Compound; Space group; Functional; Remark; Bulk modulus B0 [GPa]
MoW2N6; C222, no. 21; BEEF-vdW; -; 99
Hf4PdZn; Cmmm; MACE-MPA-0 (machine-learned potential); -; 125
dimanganese phosphide (Mn2P); P4/nmm, no. 129; DFT-PBEsol; not the ground state; 179
ScIr3Al2; P4/mmm, no. 123; DFT-PBEsol; -; 222